DFT results

SevenNet-l3i5 (machine-learned potential) predicts that cubic W3Pt (Pm-3m, #221) has a formation energy of 0.0 eV atom⁻¹. rSCAN predicts that HfSnO4 (P2/c) (remark: doubtful: it includes the strain energy of another functional's geometry) has a formation energy of -2.9 eV atom⁻¹. AM05 gives orthorhombic SiC (Imm2, #44) a formation energy of 0.1 eV atom⁻¹. Experimentally, SiC (cubic, beta, F-43m) has a formation enthalpy of -65.3 kJ/mol (298.15 K). PET-OMat-S (machine-learned potential) predicts that monoclinic TaNbC (Pm, #6) has a formation energy of -0.6 eV atom⁻¹. rev-vdW-DF2 gives rhombohedral BiGaSb2Te6 (R3m, #160) a formation energy of -0.1 eV atom⁻¹. PBEsol predicts that orthorhombic Cd3SSe2 (Immm, #71) has a formation energy of -0.5 eV atom⁻¹. LDA gives orthorhombic TiMoAl4 (F222, #22) (remark: doubtful: it includes the strain energy of another functional's geometry) a formation energy of -0.2 eV atom⁻¹. PBEsol predicts that monoclinic PtRu2NiSi4 (Pm, #6) has a formation energy of -0.7 eV atom⁻¹. MACE-MPA-0+D3(BJ) (machine-learned potential) gives rhombohedral CsCdP3O6 (R3, #146) a formation energy of -1.9 eV atom⁻¹. PBEsol gives PtSi3P2 (P1) a formation energy of -0.5 eV atom⁻¹. PBEsol gives cubic PbZrO3 (Pm-3m, #221) (remark: doubtful: it includes the strain energy of another functional's geometry) a formation energy of -2.5 eV atom⁻¹. PBE gives perovskite SrFeO3 (ferromagnetic configuration) a formation energy of -2.0 eV atom⁻¹. PBEsol gives orthorhombic TiNbO4 (Pmn21, #31) (remark: doubtful: it includes the strain energy of another functional's geometry) a formation energy of -2.9 eV atom⁻¹. optB88-vdW gives orthorhombic TiCoCu (Imma, #74) (remark: doubtful: it includes the strain energy of another functional's geometry) a formation energy of -0.1 eV atom⁻¹. PBE gives NiAs-type NiS (relaxed from P-3m1) a formation energy of -0.3 eV atom⁻¹. Experimentally, it has a formation enthalpy of -92.8 kJ/mol (NiAs type, 298 K). r2SCAN gives trigonal ordered ZnS0.5Se0.5 (P3m1, #156) a formation energy of -0.9 eV atom⁻¹. vdW-DF-cx gives rhombohedral ordered NiGe0.125Si0.875 (R3, #146) (remark: doubtful: it includes the strain energy of another functional's geometry) a formation energy of -0.4 eV atom⁻¹. PBE gives trigonal CsTlTiBr6 (P3m1, #156) a formation energy of -1.4 eV atom⁻¹. PBE gives Ta3MoSi4 (Pm) a formation energy of -0.4 eV atom⁻¹. LDA predicts that trigonal VSn3S7Se (P3m1, #156) (remark: doubtful: it includes the strain energy of another functional's geometry) has a formation energy of -0.5 eV atom⁻¹. MACE-MPA-0 (machine-learned potential) predicts that hexagonal WSSe (P-6m2, #187) (remark: doubtful: it includes the strain energy of another functional's geometry) has a formation energy of -0.6 eV atom⁻¹. PET-OMat-S (machine-learned potential) gives trigonal Hg2MgHfSe4 (P-3m1, #164) a formation energy of -0.6 eV atom⁻¹. WC predicts that monoclinic Ge4ScBi3Te10 (Pm, #6) (remark: doubtful: it includes the strain energy of another functional's geometry) has a formation energy of -0.2 eV atom⁻¹. PET-OMat-S (machine-learned potential) predicts that hexagonal ordered MnSe0.5Te0.5 (P-6m2, #187) has a formation energy of -0.2 eV atom⁻¹. MACE-MPA-0 (machine-learned potential) predicts that monoclinic Mg2Sc2AlGaO8 (Pm, #6) has a formation energy of -3.0 eV atom⁻¹. PBE gives tetragonal Pb2ZnCl6 (I4/mmm, #139) a formation energy of -1.0 eV atom⁻¹. r2SCAN gives orthorhombic InGa2Sb2As (Imm2, #44) a formation energy of -0.3 eV atom⁻¹. r2SCAN gives monoclinic Ga2Sb2Se3Te3 (Cm, #8) (remark: doubtful: it includes the strain energy of another functional's geometry) a formation energy of -0.2 eV atom⁻¹. PBE predicts that Pb5CdTe6 (C2/m) has a formation energy of -0.4 eV atom⁻¹. PBE gives TbCrSi3 (Cmmm) a formation energy of -0.3 eV atom⁻¹. PBEsol gives trigonal HgZn2SeTe2 (P3m1, #156) a formation energy of -0.3 eV atom⁻¹. MACE-MPA-0 (machine-learned potential) gives cubic NaSr2O6Br (Fm-3m, #225) a formation energy of -1.5 eV atom⁻¹.